DFT results

[r2SCAN+rVV10] hydrogenated amorphous SiCN with 39 atomic percent hydrogen (simulated as Si₃₆N₂₂C₂₈H₅₄), reaction Si-CH3 + HCl → Si-Cl + CH4 of one molecule with one Si-CH3 bond, at one 1.87 Å bond picked as typical, with the attacked Si bonded to 4 C, and the leaving C to 3 H and 1 Si at angles of 111°, 111° and 112° to the bond (remark: the glass is a bond-switching model): change in zero-point energy on forming the prereaction complex from the gas-phase molecule and the empty glass = 0.05 eV, change in zero-point energy on reaction, from the free gas and the empty glass to the reacted glass and the free by-product = 0.08 eV